{"formula": "orthorhombic ordered Hg0.25Cd0.75O", "sg": "Pmmm, no. 47", "case": "-1.5% axial strain in the [010] direction", "xc": "r2SCAN", "cell parameter a [angstrom]": 3.381, "unit cell dimension b [angstrom]": 4.650, "cell parameter along the c axis [angstrom]": 6.782, "density ρ [g cm⁻³]": 9.372, "mean nearest-neighbor separation [angstrom]": 2.326, "minimum first-shell coordination distance d_min of Hg [angstrom]": 2.325}